compound, space group, case, functional, remark, formation energy [eV]
MgCd3Te4, I-42m, "neutral O interstitial, 40-atom cell, from the pure elements", PBEsol, -, -0.86
Nb6WPt, I4/mmm, "neutral Nb-on-Pt antisite, 32-atom cell, from the pure elements", WC, doubtful: it includes the strain energy of another functional's geometry, 0.64
Mo₄S₃Se₂Te₃, Pm, "neutral missing Mo atom (v_{Mo}) (next to 4 S and 2 Te), vs. pure elements, 24 atoms/cell", rVV10, -, 4.12
Ba₂Mg₆Ge₃, P31m, "neutral missing Mg atom (v_{Mg}) (10-fold site), vs. pure elements, 33 atoms/cell", PET-OMAD-S (machine-learned potential), -, 1.14
Y₅ZrSb₆, C2/m, "neutral Y interstitial (Yᵢ), vs. pure elements, 36 atoms/cell", r²SCAN, -, 2.96
Hf3AlC2 MAX phase, P63/mmc, "neutral Hf vacancy (6-fold site), 36-atom cell, from the pure elements", HSE06, doubtful: it includes the strain energy of another functional's geometry, 8.12
MoZn3, Pm-3m, "neutral Mo-on-Zn antisite, 32-atom cell, Zn-rich", PBEsol, -, 1.67
Ca4HfNb3N8, R-3m, "neutral Nb vacancy, 32-atom cell, from the pure elements", optB88-vdW, doubtful: it includes the strain energy of another functional's geometry, 6.24
Sc₄BiSb₂, I4̄2d, "neutral missing Bi atom (v_{Bi}), vs. pure elements, 28 atoms/cell", optB88-vdW, doubtful: it includes the strain energy of another functional's geometry, 3.02
AgCu₂, Fd3̄m, "neutral Cu-on-Ag antisite (Cu_{Ag}), Cu-rich case, periodic cell with 48 atoms", LDA, doubtful: it includes the strain energy of another functional's geometry, 0.79
FeNi₅P, P4/mmm, "neutral P-on-Ni antisite (P_{Ni}) (11-fold site), vs. pure elements, 28 atoms/cell", r²SCAN, -, 1.22
Y₈SbAs₃Te₄, R3̄m, "neutral missing Te atom (v_{Te}) (site 1 of 2), vs. pure elements, 32 atoms/cell", PBEsol, -, 3.46
Ca3MgO4, Pmmm, "neutral Mg interstitial, 32-atom cell, from the pure elements", SevenNet-0 (machine-learned potential), doubtful, 4.44
MgZnGa₄O₈, C2/m, "neutral missing O atom (v_{O}) (next to 3 Ga and 1 Zn), vs. pure elements, 28 atoms/cell", PBEsol, -, 4.64
Sr₃Ga₃N₅, P1̄, "neutral missing N atom (v_{N}) (site 2 of 5), vs. pure elements, 44 atoms/cell", PBEsol, -, 2.37
AlB₄N₅, Imm2, "neutral missing Al atom (v_{Al}), vs. pure elements, 50 atoms/cell", LDA, doubtful: it includes the strain energy of another functional's geometry, 6.17
Ca6YSe8, Fm-3m, "neutral H interstitial, 30-atom cell, from the pure elements", HSE06, doubtful: it includes the strain energy of another functional's geometry, -0.77
MgRh₄Zn₃, R3̄m, "neutral Rh-on-Mg antisite (Rh_{Mg}), vs. pure elements, 32 atoms/cell", r²SCAN, -, 1.50
HfTaS₂Te₂, P3m1, "neutral missing Te atom (v_{Te}) (next to 3 Ta), vs. pure elements, 24 atoms/cell", PET-MAD-S 1.6 (machine-learned potential), doubtful: it includes the strain energy of another functional's geometry, 1.49
PtSeTe, P3m1, "neutral Se-on-Pt antisite (Se_{Pt}) (site 2 of 5), vs. pure elements, 45 atoms/cell", rVV10, -, 1.36
SrLa2RuO6, R-3, "neutral O vacancy, 30-atom cell, from the pure elements", PBEsol, -, 4.48
LiCO₂, P2₁/c, "neutral missing C atom (v_{C}), vs. pure elements, 32 atoms/cell", HSE06, doubtful: it includes the strain energy of another functional's geometry, 3.60
PtTeSe₄, -, "neutral missing Se atom (v_{Se}) (next to 1 Pt and 2 Te) in a sheet, vs. pure elements, 36 atoms/cell", SG4, doubtful: it includes the strain energy of another functional's geometry, 0.68
Au₃Ag₂In₃, C2/m, "neutral Ag interstitial (Agᵢ), vs. pure elements, 24 atoms/cell", r²SCAN, "doubtful: the cell, or its vacuum, may be too small for this result", 0.83